DFT results

Within r2SCAN on HSE06 geometries, Ru_Al in α-alumina [R-3c, No. 167] (+2 charge state, S = 3/2, symmetry close to C3) is found to have an integrated spin density summed over all Al sites of 0.05 electrons, an integrated spin density summed over all O sites of 0.95 electrons and an integrated spin density summed over all Ru sites of 2.00 electrons.

Within LAK on r2SCAN geometries, an O atom (bonded to 2 Ga and 1 Zn at 1.86 to 2.01 Å) in a-Ga-Zn-O (cation ratio Ga:Zn = 5:1) (defect-free, melt-quenched sample 8) (remark: such values missed their lab check; a learned potential made the glass; the sign means little, as η is near 1) is found to have a ¹⁷O quadrupole coupling C_Q (eQV_zz/h) of 4.08 MHz.